the gas-phase dissociative ionization e⁻ + BMe3(SMe2) → BMe2(SMe2) + CH3⁺ + 2 e⁻
functional: ωB97M-V//ωB97X-D3(BJ)
remark: not checked against measurements
thermochemical threshold Eth(0 K): 13.57 eV

amorphous Ta50C25N25 with one added V atom, atom relaxed after insertion at the largest voids, unweighted mean over sites
functional: r²SCAN
remark: not checked against measurements; a learned potential made the glass; an estimate, as the glass settled further at some sites; the glass settled further at some sites
E_sol (ref. bulk V): -0.77 eV

cubic Y2O3, substitutional antimony impurity at the yttrium site, Y site, CN = 6 (O), d_avg = 2.28 Å, M = 1 μB (q = +1), 0 μB (q = 0)
functional: r²SCAN
remark: one charge is never the lowest (negative U); such barriers missed their lab check, and real ones can be far lower
electron capture barrier Eb (classical, CCD, initial charge state q = +1): 0.51 eV
Marcus electron-capture barrier, q = +1: 0.39 eV

the reaction Ni(tmeda)Cl2* → Ni(CH3N(CH3)CH2CHN(CH3)CH3)Cl2* + H* on Al/Ni-terminated NiAl(110) precovered with 3.0 CH3CH(CH2)CH3 per nm², 1.64 nm² cell, tmeda: tetramethylethylenediamine
functional: rev-vdW-DF2
remark: this method missed its lab check on clean surfaces' barriers; the layer rearranges into a higher form than its reference, and a lower one may exist
reaction barrier measured from the adsorbed reactant: 2.48 eV
TS energy vs. gas-phase reactant: 1.24 eV
ETS(covered) − ETS(clean), both relative to the gas phase: 0.69 eV

gas-phase dissociation CrO2(NMe2)2 → CrO(NMe2)2 + O
functional: B2GP-PLYP-D3(BJ)//ωB97X-D3(BJ)
remark: not checked against measurements; the double hybrid and the other functionals disagree; spin-contaminated
bond dissociation energy at 0 K: 6.77 eV

InAl3As4 (P-43m), substitutional cobalt impurity at the aluminum site, ordered alloy
functional: r²SCAN with HSE06 band edges
remark: less sure for a partly filled d or f shell; a charge may not be stable; this method missed its lab check
transition level ε(-1/-2) measured from the VBM: 2.09 eV
transition level ε(-1/-2) measured down from the CBM: 0.06 eV

clean Ru(0001) surface, C atom (bonded to 3 H and N; one of 4 alike) of intact adsorbed Mo(NtBu)2(NMe2)2, 0.63 nm⁻² coverage
functional: RPBE ΔSCF on r²SCAN+rVV10 geometries
remark: not checked against measurements; partly dissociated, with a bond stretched by over 18%
core-level C 1s binding-energy shift (relative to C bonded to 3 H and N in gaseous Mo(NtBu)2(NMe2)2, after adding the adsorbate-free surface's work function): -0.66 eV

gaseous Si(OMe)2(acac), name: (acetylacetonato)dimethoxosilicon
functional: ωB97M-V//ωB97X-D3(BJ)
remark: not checked against measurements
adiabatic ionization energy: 5.49 eV

OsAl (Pm-3m), Si migration by the vacancy mechanism, starting from Si on Os's site and a vacancy of Os, whose lowest pair has Si moved to Al's site
functional: PBEsol on r²SCAN geometries
remark: the same calculation in r2SCAN missed its lab check; an upper bound
diffusion activation energy at constant vacancy concentration: 1.66 eV

non-crystalline In–Ga–Zn oxide with [In]:[Ga]:[Zn] = 1:3:6, O atom (bonded to 1 In, 1 Ga and 1 Zn; 3.78 Å from the defect) at an O vacancy holding one H (charge +1; as H on metal; the missing O was bonded to 3 In and 1 Zn; nearest metals In at 2.2 Å, In at 2.5 Å, Zn at 2.5 Å, In at 2.5 Å and In at 3.0 Å)
functional: HSE06 on r²SCAN geometries
remark: such values missed their lab check; a learned potential made the glass
¹⁷O quadrupolar coupling constant C_Q: 4.77 MHz

Si at the Σ11 (332)[1-10] symmetric tilt grain boundary of fcc Cu, solute coverage of one atom per 1.20 nm²
functional: RPBE
remark: only its sign in r2SCAN was checked against measurements
Rice-Wang strengthening energy per solute atom (positive = strengthening, negative = embrittling), solute in its most stable site on either fracture surface: -0.10 eV

beta-Ga2O3, substitutional iron impurity at the gallium site adjacent to a substitutional carbon impurity at the oxygen site, charge +3, spin 2, on the Ga site with 6 O at a mean 2.00 Å and the O site with 3 Ga at a mean 1.87 Å, about Cs symmetry, nucleus: O with 3 Ga at 1.87 to 2.09 Å and 1 Fe at 2.15 Å, 2.15 Å from the atom with the most spin
functional: DD-PBE0 on HSE06 geometries
isotropic hyperfine interaction with the oxygen-17 nucleus: -11.1 MHz
anisotropic part b of the ¹⁷O hyperfine interaction (A∥ = a_iso + 2b): -2.68 MHz
e²qQ/h for ¹⁷O: 3.41 MHz
spin-up minus spin-down electron count in the atom's Voronoi cell: 0.057 electrons

bare La2O3(0001) in its hexagonal polymorph, ordered monolayer of the phosphonic acid C8H19O3P (R-PO(OH)2 → RPO3H* + H*, R = octyl, H* on a surface anion), grafting density 4.99 molecules/nm², 2 per simulation cell
functional: r²SCAN+rVV10 on rev-vdW-DF2 geometries
remark: this kind of calculation missed its lab check; such changes were mostly too negative; protons moved, so the layer isn't quite the equation's product; includes a rearrangement of the surface
work function change upon coating (vacuum level shift, no band bending): -0.02 eV

α-GaN, interstitial beryllium atom adjacent to a substitutional iron impurity at the gallium site, charge +2, spin 5/2, about Cs symmetry, nucleus: Ga with 4 N at 1.93 to 1.95 Å, 3.2 Å from the atom with the most spin
functional: HSE06
⁶⁹Ga quadrupole coupling constant: -6.01 MHz
η: 0.06
spin-up minus spin-down electron count in the atom's Voronoi cell: 0.011 electrons
PAW-sphere s spin population of the atom: 0.002 electrons
site-projected net spin of p character (PAW sphere): 0.007 electrons
d-orbital spin population in the atom's PAW sphere: 0.004 electrons

ZrB2 (P6/mmm), zinc diffusion via vacancies, substitutional on the Zr site, paired with a Zr vacancy, chemical potentials limited by the elemental phases or spontaneous vacancy formation, competing compounds neglected
functional: RPBE on r²SCAN geometries
remark: the same calculation in r2SCAN missed its lab check; may not be converged with the cell's size; diffusion in real samples may be far faster
diffusion activation energy at the equilibrium vacancy concentration under Zr-rich conditions: 9.50 eV
diffusion activation energy at the equilibrium vacancy concentration under B-rich conditions: 6.51 eV

gas-phase dissociative electron attachment e⁻ + Si(SiMe3)Cl3 → Si(SiMe3)Cl2⁻ + Cl
functional: CCSD(T)//ωB97X-D3(BJ)
remark: not checked against measurements
thermochemical threshold Eth(0 K): 2.40 eV

[WOF4(H2O)]/[WOF4(H2O)]⁻ half-cell couple (aq)
functional: ωB97M-V/SMD//B3LYP-D4 with 12 explicit outer waters
remark: the method's mean absolute error on like measurements is 0.19 V
standard electrode potential relative to the standard hydrogen electrode (SHE): 0.21 V

O diffusion in the fcc Ag matrix, away from grain boundaries
functional: PBEsol
remark: the same calculation in r2SCAN missed its lab check
Ea (diffusion, incl. any defect formation): 0.47 eV

HfZrO4 (Pc), C on O's site next to Mg on Hf's site, polar orthorhombic phase, Hf and Zr in alternate (001) planes, charge +1, spin 1/2, on the O site with 2 Hf and 1 Zr at a mean 2.11 Å, about C1 symmetry, nucleus: Mg with 6 O at 1.95 to 2.31 Å and 1 C at 2.23 Å, part of the defect, 2.23 Å from the atom with the most spin
functional: r²SCAN on HSE06 geometries
remark: this charge is never the stable one; the isotropic part lacks core polarization
²⁵Mg isotropic hyperfine coupling constant: 1.21 MHz
b(²⁵Mg) = (A∥ − a)/2: -0.63 MHz

4H-SiC, substitutional titanium impurity at the silicon site adjacent to a substitutional chlorine impurity at the carbon site, 4H polytype, charge +2, spin 1/2, on the quasi-cubic site of C and the quasi-cubic site of Si, about Cs symmetry, nucleus: Ti with 4 C at 1.96 to 2.34 Å, 1 Cl at 2.42 Å and 1 Si at 2.62 Å, part of the defect and with the most spin
functional: r²SCAN on HSE06 geometries
spin-up minus spin-down electron count in the atom's Voronoi cell: 0.681 electrons

α-Ga2O3 (R-3c) with Sb on 3.12% of the Ga sites (1.3×10²¹ cm⁻³), periodic array of neutral dopants, at the undoped r2SCAN lattice, no spin-orbit coupling
functional: HSE06 on r²SCAN geometries
remark: not checked against measurements; the conduction band edge is ill-defined
shift with doping of the lowest-lying state of the split conduction band minimum (CBM): -1.951 eV
spectral weight carried by the lowest level arising from the conduction-band-edge splitting: 24 %
conduction band edge shift ΔEc on doping (second-lowest split level): 0.363 eV
spectral weight of the second-lowest sublevel of the split CBM: 75 %

polar Pca2₁ Hf0.5Zr0.5O2 containing Sr on 3.12% of cation sites together with compensating O-site vacancies on 1.56% of O sites, (111) film, biaxial strain ε = 0%, one Zr16Hf15SrO63 quasirandom cell, lowest-lying unconstrained +P to −P path found, 32 f.u.
functional: r²SCAN
remark: not checked against measurements
ferroelectric switching barrier: 46.9 meV per formula unit

Zn/Mo co-substituted Pca2₁ ZrO2 (Zn on 3.12% of cation sites, Mo on 3.12% of cation sites), zero external stress, single Zr30ZnMoO64 SQS cell, concerted ferroelectric switching by O migration across the cation layers via Pbcm
functional: HSE06 on r²SCAN+rVV10 geometries
remark: not checked against measurements
ferroelectric switching barrier: 156.4 meV per formula unit

alpha-cristobalite SiO2 (101) surface carrying 4.9 × 10¹⁴ single silanols/cm², band of the rock of CH3 bonded to Si (the 3rd highest in wavenumber of 3 such; one mode per cell) at the reacting site before the step O-SiMe3* + [AlMe2(OiPr)]2 → O-Al2Me3(OiPr)2* + SiMe4 (earlier: SiMe3(NMe2) binds at O-H and loses NMe2 as HNMe2), 1.6 nm² supercell
functional: PBEsol
remark: such values missed their lab check in r2SCAN+rVV10; less sure, as it couples to atoms that were held
wave number (harmonic): 640 cm⁻¹

hydroxylated wurtzite ZnO(0001), with 5.6 bridging OH per nm², ordered monolayer of the silanetriol C12H28O3Si (O-H* + R-Si(OH)3 → O-Si(OH)2R* + H2O, R = dodecyl), 3.7 molecules per nm², 2 per cell
functional: optB88-vdW on rev-vdW-DF2 geometries
remark: not checked against measurements; the polar slab has an unscreened field; the silanes aren't cross-linked; protons moved, so the layer isn't quite the equation's product; includes a rearrangement of the surface
ΔE_rxn per molecule (vs uncoated surface + gas, negative if favourable): -2.91 eV

Si(110), with one H on each top Si atom, etch step (*Si)(*SiH)2Si(CH3) + HF(g) → (*Si)(*SiH)SiF(CH3) + *SiH2 (HF breaking the Si-Si chain bond), 1.25 nm² cell
functional: r²SCAN+rVV10
remark: its k-points omit Γ, so the gap may be too wide
slab valence band maximum (VBM) including surface states, relative to vacuum, before reaction: -5.19 eV
E_LUMO − E_vac of the slab before reaction: -3.11 eV

the reaction HCHO* → CH2* + O* on Ir(111) precovered with 2.5 Me-amd per nm², 1.61 nm² cell, Me-amd: N,N'-dimethylacetamidinate
functional: harmonic transition-state theory on RPBE//rev-vdW-DF2
remark: any barrier to entering the layer is left out
log10 of the reactive sticking probability at 300 °C, assuming no blocking by the layer: -11.6

a 6-layer stack of WS2 in AbA BcB CaC AbA CaC BcB stacking, sites lettered from the bottom, anions in capitals
functional: LDA
remark: not checked against measurements
in-plane lattice parameter a constrained to the monolayer value: 3.131 Å
potential step ΔV (upper minus lower vacuum): -78.7 mV
out-of-plane polarization P_2D (positive upward): -0.697 pC/m

O at an interstitial site in amorphous InGaZnO4 formed by cooling at 3 K/ps
functional: r²SCAN
remark: a learned potential made the glass; not checked against measurements; it may sooner change its charge at some sites; a lower hop is often missed
standard deviation over sites of the lowest single-hop barrier (charge -2, the spare oxide ion moves on): 0.36 eV

HI adsorbed on Al/Co-terminated CoAl(110) precovered with 3.3 I per nm², 0.91 nm² cell
functional: optB88-vdW//rev-vdW-DF2
remark: the same calculation in rev-vdW-DF2 missed its lab check on clean surfaces
chemisorption or physisorption energy (negative if bound): -0.78 eV
weakening of adsorption relative to the clean surface (positive if weaker): -0.15 eV

non-crystalline In–Ga–Zn oxide with [In]:[Ga]:[Zn] = 2:3:1, O atom (of those within 4 Å) whose 1s level changes most at an O vacancy (charge +2)
functional: HSE06 on r²SCAN geometries
remark: such values missed their lab check; a learned potential made the glass; some sites include a lasting rearrangement of the glass
mean absolute nuclear quadrupole coupling constant C_Q of oxygen-17 across 36 sites: 4.29 MHz
minimum absolute nuclear quadrupole coupling constant C_Q of oxygen-17 among 36 sites: 1.59 MHz
largest absolute ¹⁷O quadrupole coupling constant C_Q among 36 sites: 6.96 MHz
site-to-site variation in the absolute ¹⁷O quadrupole coupling constant C_Q (1σ, 36 sites): 1.46 MHz
mean absolute nuclear quadrupole coupling constant C_Q of oxygen-17 across the 8 sites bonded to 2 indium and 1 gallium neighbours: 5.63 MHz
mean absolute value of C_Q(O-17) over the 5 sites bonded to 2 In, 1 Ga plus 1 Zn: 2.90 MHz

an extra Co atom in amorphous Sc2O3, charge 0, mean over cells' lowest sites
functional: r²SCAN
remark: a learned potential made the glass
Bader effective charge of Co, positive for electron loss: 0.30 e
total magnetic moment: 1 μB